one adsorbed Ta atom on a (111)-oriented Rh substrate compressed by 3% along both in-plane directions / PBEsol / shortest interatomic distance to Rh at the top of the lowest hopping barrier 2.28 Å / vertical distance above the clean surface's outermost atom at the saddle of the minimum-barrier hop 1.81 Å / atoms-in-molecules (AIM) charge at the saddle point of the minimum-barrier hop 1.04 e / unsigned Hirshfeld spin moment of the adatom in the transition state for the easiest hop 0.00 μB